DFT results

We ran DFT (r2SCAN) on Hf₂TaC₂Te (P6₃/mmc) and found that its formation energy is -0.80 eV per atom.
When Hf₆N₂Po (C222₁) is calculated with DFT (r2SCAN), the formation energy is -0.94 eV per atom.
We ran rev-vdW-DF2 on GaS (gallium sulfide) (R3m) and found that its formation energy is -0.68 eV per atom. In experiments on GaS (P63/mmc), the formation enthalpy is -46.4 kcal/mol (298 K, combustion calorimetry).
We ran PBE0 on Li₅AlH₂F₆ (P4₃32) and found that its formation energy is -2.52 eV per atom.
We ran hybrid DFT (HSE06) on Ca₂Lu₂O₅ (calcium lutetium oxide) (R3̄m) and found that its formation energy is -3.25 eV per atom.
We ran r2SCANh on Li₇Au₂Ta₁₅O₄₄ (lithium gold tantalum oxide) (P1) and found that its formation energy is -2.75 eV per atom.
When RhSn₁₀Ge₄SbO₃₂ (F222) is calculated with hybrid DFT (HSE06), the formation energy is -1.59 eV per atom.
When MgFeSi2N4 (Pc) is calculated with DFT (r2SCAN), the formation energy is -1.03 eV per atom.
When CoAs₂O₆ (P3̄1m) is calculated with r2SCAN+U, the formation energy is -1.44 eV per atom.
We ran r2SCAN+rVV10 on Nb3O7 (P21/m) and found that its formation energy is -2.82 eV per atom.
When CsScSeS (R3m) is calculated with r2SCAN+rVV10, the formation energy is -1.93 eV per atom.
We ran r2SCAN+rVV10 on HgHf₂GeTe₂ (P6₃/mmc) and found that its formation energy is -0.70 eV per atom.
We ran DFT (r2SCAN) on Mg3Sc10N12 (R3) and found that its formation energy is -1.84 eV per atom.
When MgSnSe3 (R-3) is calculated with r2SCAN+rVV10, the formation energy is -0.79 eV per atom.
When Ag₂In₂Te₃S (C2) is calculated with r2SCAN+rVV10, the formation energy is -0.37 eV per atom.
We ran DFT (r2SCAN) on W₅Ge (tungsten germanide) (P4/nmm) and found that its formation energy is 0.04 eV per atom.
When Sr2Ru2O9 (P-1) is calculated with DFT (r2SCAN), the formation energy is -1.62 eV per atom.
We ran HSEsol on SrLaCdSbO₆ (Pc) and found that its formation energy is -2.40 eV per atom.
We ran r2SCAN+rVV10 on Tl3SrHgTa3O14 (R-3m) and found that its formation energy is -2.19 eV per atom.
We ran DFT (r2SCAN) on Sr₃Ni₂O₆ (strontium nickel oxide) (R3̄c) and found that its formation energy is -2.21 eV per atom.
When BiScSnO6 (P42nm) is calculated with r2SCAN+rVV10, the formation energy is -2.11 eV per atom.
We ran DFT (r2SCAN) on Y₂Os₃Si₅ (yttrium osmium silicide) (Pnnm) and found that its formation energy is -0.79 eV per atom.
When Be₂SeS (I4̄2d) is calculated with hybrid DFT (HSE06), the formation energy is -1.06 eV per atom.
We ran r2SCAN+U on Cu2Mn3O8 (C2/m) and found that its formation energy is -1.52 eV per atom.
We ran DFT (r2SCAN) on Ti₄Nb₂CdB₁₀S₂ (P6̄m2) and found that its formation energy is -1.02 eV per atom.
We ran DFT (r2SCAN) on SrB4O7 (Pmn21) and found that its formation energy is -2.82 eV per atom. Experimentally, SrB4O7 (Pmn21) has a formation enthalpy of -3332.6 kJ/mol (orthorhombic, 298 K).
When NaCuO₂ (sodium copper oxide) (Cmcm) is calculated with DFT (r2SCAN), the formation energy is -1.15 eV per atom.
When Sc₅O₄N₂ (Cmcm) is calculated with DFT (r2SCAN), the formation energy is -3.08 eV per atom.
We ran DFT (r2SCAN) on BaNiAs2 (Cmcm) and found that its formation energy is -0.81 eV per atom.
We ran DFT (r2SCAN) on K₄Cu₂Te₂S (Pbcn) and found that its formation energy is -0.88 eV per atom.
When MgNb3C3 (I4132) is calculated with DFT (r2SCAN), the formation energy is -0.31 eV per atom.
When CrGeO₅ (P4/n) is calculated with r2SCAN+rVV10, the formation energy is -1.59 eV per atom.